{"formula": "Cs2AuCuO2", "sg": "#12", "xc": "DFT-PBEsol", "remark": "doubtful", "average high-frequency dielectric constant": 4.390, "zero-frequency electronic refractive index (directional average)": 2.095}
{"formula": "3C-SiC", "xc": "DFT-PBEsol", "average high-frequency dielectric constant": 7.108, "zero-frequency electronic refractive index (directional average)": 2.666, "double refraction (n_e − n_o)": 0.000, "experimental value": "electronic permittivity 6.38 (3C, infrared transmission), refractive index 2.65 (cubic, at 589 nm); SiC (moissanite, P63mc): size of the birefringence 0.043 (synthetic)"}
{"formula": "YScAl2N4", "sg": "#25", "xc": "DFT-PBEsol", "remark": "doubtful", "average high-frequency dielectric constant": 8.293, "zero-frequency electronic refractive index (directional average)": 2.880}
{"formula": "GaAl2PAs2", "sg": "P3m1", "case": "+0.75% uniaxial strain along [0001]", "xc": "DFT-PBE", "remark": "doubtful", "average high-frequency dielectric constant": 10.31, "zero-frequency electronic refractive index (directional average)": 3.210}
{"formula": "marcasite-type OsSb2", "xc": "DFT-PBE", "remark": "doubtful", "average high-frequency dielectric constant": 21.87}
{"formula": "La2ScAlO6", "sg": "#123", "xc": "DFT-PBEsol", "average high-frequency dielectric constant": 5.259}
{"formula": "TlY2CuS4", "sg": "Cmcm", "xc": "DFT-PBEsol", "remark": "doubtful", "average high-frequency dielectric constant": 8.218}
{"formula": "LiInO2", "sg": "P4/nmm", "xc": "PBE+D3(BJ)", "remark": "doubtful", "average high-frequency dielectric constant": 4.616}
{"formula": "rock-salt CaS", "sg": "#225", "xc": "DFT (LDA)", "average high-frequency dielectric constant": 5.281, "zero-frequency electronic refractive index (directional average)": 2.298, "double refraction (n_e − n_o)": 0.000}
{"formula": "InBN2", "sg": "#160", "xc": "DFT-PBE", "remark": "doubtful", "average high-frequency dielectric constant": 8.237, "zero-frequency electronic refractive index (directional average)": 2.870}
{"formula": "beta-GaN", "case": "at 3 GPa", "xc": "DFT-PBE", "average high-frequency dielectric constant": 6.005, "zero-frequency electronic refractive index (directional average)": 2.450, "double refraction (n_e − n_o)": 0.000, "experimental value": "GaN (sphalerite, F-43m) at ambient pressure: refractive index 2.3 (298 K, average between LO phonon and gap (n infinity)); GaN (zinc blende, F-43m) at ambient pressure: electronic permittivity 5.35 (single crystal, 300 K)"}
{"formula": "InAlB2N4", "sg": "#160", "xc": "DFT-PBEsol", "remark": "doubtful", "average high-frequency dielectric constant": 6.541, "zero-frequency electronic refractive index (directional average)": 2.558}
{"formula": "ordered Sn0.5Si0.5O2", "sg": "#65", "case": "+1.6% uniaxial strain along [100]", "xc": "DFT-PBE", "average high-frequency dielectric constant": 4.072}
{"formula": "WMoS4", "sg": "P-6m2", "xc": "DFT (LDA)", "average high-frequency dielectric constant": 12.33}
{"formula": "InAlO3", "sg": "#140", "xc": "DFT-PBEsol", "remark": "doubtful", "average high-frequency dielectric constant": 5.274, "zero-frequency electronic refractive index (directional average)": 2.296}
{"formula": "cubic AlP", "xc": "DFT-PBEsol", "average high-frequency dielectric constant": 8.304, "zero-frequency electronic refractive index (directional average)": 2.882, "double refraction (n_e − n_o)": 0.000, "experimental value": "electronic permittivity 7.4 (cubic), refractive index 3 (zincblende, 300 K)"}
{"formula": "Na2Be3S4", "sg": "#187", "xc": "PBE+D3", "average high-frequency dielectric constant": 3.772, "zero-frequency electronic refractive index (directional average)": 1.942, "double refraction (n_e − n_o)": -0.327}
{"formula": "wurtzite ZnS", "xc": "DFT (LDA)", "average high-frequency dielectric constant": 6.124, "zero-frequency electronic refractive index (directional average)": 2.475, "double refraction (n_e − n_o)": 0.025, "experimental value": "ZnS (phase not stated): refractive index 2.26 (below the gap); ZnS (wurtzite, P63mc): size of the birefringence 0.02; ZnS (zincblende, F-43m): electronic permittivity 5"}
{"formula": "rutile TiO2", "case": "+2% uniaxial strain along [001]", "xc": "DFT (LDA)", "average high-frequency dielectric constant": 8.214, "zero-frequency electronic refractive index (directional average)": 2.866, "experimental value": "unstrained TiO2 (rutile, P42/mnm): electronic permittivity 7.37 (weighted mean over directions), refractive index 2.71 (pigment)"}
{"formula": "LiH", "sg": "#225", "case": "+2% uniaxial strain along [111]", "xc": "DFT (LDA)", "average high-frequency dielectric constant": 4.962, "experimental value": "unstrained LiH (Fm-3m): electronic permittivity 3.6 (table mostly at 300 K)"}
{"formula": "Al4P2AsSb", "sg": "Pmm2", "case": "+1.5% uniaxial strain along [100], other dimensions held", "xc": "DFT-PBE", "remark": "doubtful", "average high-frequency dielectric constant": 9.695, "zero-frequency electronic refractive index (directional average)": 3.114}
{"formula": "LiBiO3", "sg": "#161", "case": "on the lattice of LiNbO3", "xc": "DFT-PBEsol", "remark": "doubtful", "average high-frequency dielectric constant": 6.345, "zero-frequency electronic refractive index (directional average)": 2.519}
{"formula": "rock-salt MgS", "sg": "#225", "case": "at 10 GPa", "xc": "PBEsol+D3(BJ)-ATM", "average high-frequency dielectric constant": 5.602, "zero-frequency electronic refractive index (directional average)": 2.367, "double refraction (n_e − n_o)": 0.000, "experimental value": "MgS (B1, Fm-3m) at ambient pressure: refractive index 2.271 (at 589 nm); MgS (rock salt, Fm-3m) at ambient pressure: electronic permittivity 5.1"}
{"formula": "rock-salt RbBr", "sg": "#225", "xc": "DFT-PBE", "average high-frequency dielectric constant": 2.463, "zero-frequency electronic refractive index (directional average)": 1.569, "double refraction (n_e − n_o)": 0.000, "experimental value": "electronic permittivity 2.411 (at 589 nm, at sodium D line, not extrapolated to infinite wavelength), refractive index 1.55 (rocksalt, single crystal)"}